DFT results

MACE-MPA-0 (machine-learned potential) predicts that intermetallic W$_2$CoPt(1 0 0) surface [No. 139] (d$_{slab}$ = 7.5 Å) has an E$_{surf}$ of 2.8 J m-2. r2SCAN+rVV10 gives MnAsSe$_2$S$_2$ [No. 2] an average volume per atom of 21 A^3/atom. PBEsol gives the (0 0 1) surface plane of SrCuGe (strontium copper germanide) [No. 198] (d$_{slab}$ = 12.9 Å) an E$_{surf}$ of 0.9 J m-2. HSE06 predicts that a substitutional oxygen impurity at the nitrogen site ($\mathrm{O_{N}}$) in Hf$_2$ZrCN$_2$ [No. 12] (substituted fraction x = 1/10) has a substitutional energy of -1.3 eV. r2SCAN gives a slab model of the (100) surface of intermetallic Ag$_5$Al$_3$ (approximately 9 Å in thickness, {103}-oriented in the parent tetragonal frame, copper in place of the outermost silver) a density of states N(E) averaged over approximately E$_F$ ± 0.2 eV of 0.306 states/eV per atom. vdW-DF2 predicts that ordered ZnS$_{0.2}$Te$_{0.8}$(1 0 0) surface [No. 44] (d$_{slab}$ = 8.4 Å) has an ionization energy of 5.6 eV. HSE06 predicts that SnGe$_{10}$Si [No. 156] has a calculated E$_{LUMO}$ − E$_{HOMO}$ of 0.109 eV. HSE06 gives a neutral interstitial carbon atom ($\mathrm{C_{i}}$) in Rh$_2$PdSi$_2$ (rhodium palladium silicide) [No. 127] (cell size N$_{atoms}$ = 30) a density of states N(E) averaged over approximately E$_F$ ± 0.4 eV of 0.235 states/eV per atom. r2SCAN predicts that intermetallic NbW$_2$Mo$_8$(1 0 0) surface [No. 12] (d$_{slab}$ = 11.2 Å) has an E$_{surf}$ of 3.7 J m-2. optPBE-vdW predicts that a slab model of the (110) surface of intermetallic Ca$_5$PdAu$_4$ (ca. 8 Å thick, outermost gold exchanged for copper) has a density of states N(E) averaged over approximately E$_F$ ± 0.2 eV of 0.590 states/eV per atom. PBEsol predicts that Pd substituting for Ni (site 1 of 2) in Zr2Ni2P3 [P-1] (1 in 8) has a density of states N(E) averaged over approximately E$_F$ ± 0.4 eV of 0.441 states/eV per atom. r2SCAN gives a neutral vacancy on the indium sublattice ($\mathrm{V_{In}}$) (site 3 of 5) in In$_5$GaP$_2$Sb$_4$ [No. 8] (cell size N$_{atoms}$ = 24) a density of states N(E) averaged over approximately E$_F$ ± 0.4 eV of 0.293 states/eV per atom. SG4 gives a neutral vacancy on the phosphorus sublattice ($\mathrm{V_{P}}$) (next to 3 B) in InB$_4$P$_5$ [No. 8] (30-atom supercell, elemental reference states) (remark: doubtful: it includes the strain energy of another functional's geometry) a defect formation enthalpy ΔH$_f$ of 1.8 eV. LDA predicts that a neutral S vacancy (site 3 of 3) in Na2Ga2GeS6 [Fdd2] (44-atom cell, from the pure elements) (remark: doubtful: it includes the strain energy of another functional's geometry) has a defect formation enthalpy ΔH$_f$ of 2.0 eV. HSE06 predicts that a substitutional bromine impurity at the oxygen site ($\mathrm{Br_{O}}$) (4-fold site) in Zr$_3$GeO$_8$ [No. 42] (substituted fraction x = 1/16) has a cell length a of 5.128 Å, a c-axis lattice parameter of 10.68 Å, an average nearest-neighbor distance at the doped site of 2.503 Å and a lattice volume change on a per-atom basis of 6.852 %. PBEsol predicts that TiPSe(1 0 0) surface [No. 71] (d$_{slab}$ = 10.0 Å) has an E$_{vac}$ − E$_F$ of 4.8 eV. rev-vdW-DF2 predicts that ordered CoGa$_{0.25}$Al$_{0.75}$ [No. 47] has a density of states N(E) averaged over approximately E$_F$ ± 0.4 eV of 0.533 states/eV per atom. optB88-vdW predicts that the (110) surface of HfAlC2 [P4/mmm] (9.0 Å film) (remark: doubtful: it includes the strain energy of another functional's geometry) has an E$_{surf}$ of 1.6 J m-2. PBEsol gives a substitutional niobium impurity at the copper site ($\mathrm{Nb_{Cu}}$) in Ba$_2$CuO$_3$ (barium copper oxide) [No. 71] (substituted fraction x = 1/5) a density of states N(E) averaged over approximately E$_F$ ± 0.4 eV of 0.178 states/eV per atom. PBEsol predicts that intermetallic MgZn$_2$Al$_2$ [No. 139] has an E$_{form}$ of 0.0 eV/atom. HSE06 gives Y$_2$Pd$_2$Si (yttrium palladium silicide) [No. 12] a density of states N(E) averaged over approximately E$_F$ ± 0.4 eV of 0.464 states/eV per atom. r2SCAN+D3(BJ) predicts that Ca$_5$MgTe$_4$S$_2$ [No. 12] (remark: doubtful: it includes the strain energy of another functional's geometry) has an E$_{form}$ of -1.9 eV/atom. PBEsol predicts that Cd substituting for Co (14-fold site) in Co4N [Pm-3m] (6.25% Cd) has a density of states N(E) averaged over approximately E$_F$ ± 0.4 eV of 1.171 states/eV per atom, a spin polarization P close to the Fermi level of -71.65 %, a net magnetic moment of the simulation cell (spin only) of 22.26 μ_B and a largest atomic spin magnetic moment of 1.840 μ_B. r2SCAN+D3(BJ) predicts that BaBi$_4$O$_6$Br$_2$ [No. 139] (remark: doubtful) has a density of states N(E) averaged over approximately E$_F$ ± 0.4 eV of 0.134 states/eV per atom. PBEsol predicts that intermetallic MnNi$_3$(1 0 0) surface [No. 139] (d$_{slab}$ = 5.3 Å) has an E$_{surf}$ of 2.7 J m-2. HSE06 gives a neutral Bi-on-Ir antisite defect in Ir2BiO6 [P-31m, no. 162] (27-atom simulation cell, with respect to the elemental phases) (remark: not the ground state; doubtful: it includes the strain energy of another functional's geometry) a defect formation enthalpy ΔH$_f$ of -0.6 eV. HSE06 gives the (1 1 0) surface plane of Cs$_3$CoH$_6$ (cesium cobalt hydride) [No. 225] (d$_{slab}$ = 6.2 Å) an electron affinity (EA) of 1.0 eV. MACE-MPA-0 (machine-learned potential) predicts that a neutral vacancy on the silicon sublattice ($\mathrm{V_{Si}}$) (site 3 of 4) in ordered W$_{0.75}$Mo$_{0.25}$Si$_2$ [No. 123] (48-atom supercell, elemental reference states) has a defect formation enthalpy ΔH$_f$ of 2.1 eV. HISS gives WMoRuPt [Pmmm] an average volume per atom of 15 A^3/atom. PBEsol predicts that intermetallic Zr$_2$RhAu$_6$(1 0 0) surface [No. 12] (d$_{slab}$ = 12.0 Å) has an E$_{vac}$ − E$_F$ of 4.6 eV. PBEsol predicts that intermetallic HfPd$_4$Zn$_5$ [No. 123] has a min. optical phonon freq. at Γ (imag. as negative) of 58.78 1/cm. MACE-MPA-0 (machine-learned potential) gives TiMoVO$_6$ (titanium molybdenum vanadium oxide) [No. 102] (remark: doubtful: it relaxed to a cell whose proportions differ from the given one's by over 8%) a bulk modulus K of 216 GPa.